[DFT (LDA)] Ag5Cu3 in C2/m, (100) surface, 13.5 Å film (remark: doubtful: it includes the strain energy of another functional's geometry): surface energy per unit area = 1.71 J m⁻²
[hybrid DFT (HSE06)] beta-TaNO in P21/c, (110) surface, 7.0 Å film: surface energy per unit area = 1.76 J m⁻²
[BEEF-vdW] Cs2IrClBr5 in I4mm, (100) surface, 7.4 Å film (remark: doubtful: it includes the strain energy of another functional's geometry): surface energy per unit area = 0.17 J m⁻²
[PET-OMat-S (machine-learned potential)] orthorhombic TiSi (titanium monosilicide) in Cmmm, (010) slab, film 12.4 angstroms in thickness: surface energy per unit area = 1.03 J m⁻²
[MS-PBEl] tetragonal Ta3Ru4Al(110) surface in P4/mmm, film 10.8 angstroms in thickness (remark: doubtful: it includes the strain energy of another functional's geometry): surface energy per unit area = 2.48 J m⁻²
[SG4] rhombohedral Cd4HgSe2Te3(010) surface in R3m, film 4.5 angstroms in thickness (remark: doubtful: it includes the strain energy of another functional's geometry): surface energy per unit area = 0.18 J m⁻²
[DFT (PBEsol)] hexagonal CoPd(11-20) surface in P-6m2, film 6.6 angstroms in thickness: surface energy per unit area = 2.13 J m⁻²
[SCAN+rVV10] tetragonal AgCd2AlSe4(100) surface in I-42m, film 15.0 angstroms in thickness (remark: doubtful: it includes the strain energy of another functional's geometry): surface energy per unit area = 0.66 J m⁻²
[DFT (PBEsol)] WIrO4 in Cmmm, (010) surface, 13.4 Å film: surface energy per unit area = 1.04 J m⁻²
[SOGGA] monoclinic WMo10(100) surface in C2/m, film 14.3 angstroms in thickness (remark: doubtful: it includes the strain energy of another functional's geometry): surface energy per unit area = 3.54 J m⁻²
[DFT (PBEsol)] tetragonal TiVN(100) surface in P4/nmm, film 6.0 angstroms in thickness: surface energy per unit area = 2.99 J m⁻²
[r²SCAN+SOC] Sc5SeS5 in P-1, (010) surface, 5.5 Å film (remark: doubtful: it includes the strain energy of another functional's geometry): surface energy per unit area = 1.64 J m⁻²
[PET-MAD-S 1.6 (machine-learned potential)] tetragonal RhPt2(001) surface in I41/amd, film 17.4 angstroms in thickness: surface energy per unit area = 2.38 J m⁻²
[hybrid DFT (HSE06)] orthorhombic SrHOI(010) surface in Pnma, film 10.5 angstroms in thickness: surface energy per unit area = 0.42 J m⁻²
[optPBE-vdW] tetragonal MnAlSi(110) surface in I4mm, film 8.5 angstroms in thickness: surface energy per unit area = 1.83 J m⁻²
[DFT (PBEsol)] orthorhombic Pb4S3Se(001) surface in Pmmn, film 16.8 angstroms in thickness: surface energy per unit area = 0.40 J m⁻²
[PET-OMat-S (machine-learned potential)] trigonal SrMgAu2Ga2(10-10) surface in P-3m1, film 7.7 angstroms in thickness: surface energy per unit area = 0.75 J m⁻²
[DFT (r2SCAN)] IrNiSn4 in P4/mmm, (101) surface, 14.5 Å film: surface energy per unit area = 0.73 J m⁻²
[HSE12s] trigonal WTiSi2C4(11-20) surface in P3m1, film 7.9 angstroms in thickness (remark: doubtful: it includes the strain energy of another functional's geometry): surface energy per unit area = 2.25 J m⁻²
[DFT (r2SCAN)] Ti2RhC in R-3m, (11-20) surface, 4.4 Å film: surface energy per unit area = 2.62 J m⁻²
[DFT (PBEsol)] hexagonal SrCuAs(11-20) surface in P-6m2, film 8.3 angstroms in thickness: surface energy per unit area = 0.96 J m⁻²
[DFT (r2SCAN)] monoclinic Co2V2O7 (cobalt pyrovanadate) in C2/m, (010) slab, film 4.2 angstroms in thickness: surface energy per unit area = 0.75 J m⁻²
[vdW-DF3-opt1] Rh2Sn3 in P63/mmc, (11-20) surface, 8.3 Å film (remark: doubtful: it includes the strain energy of another functional's geometry): surface energy per unit area = 1.25 J m⁻²
[vdW-DF] monoclinic Co3Ni2O8(100) surface in C2/m, film 13.3 angstroms in thickness (remark: doubtful: it includes the strain energy of another functional's geometry): surface energy per unit area = 0.89 J m⁻²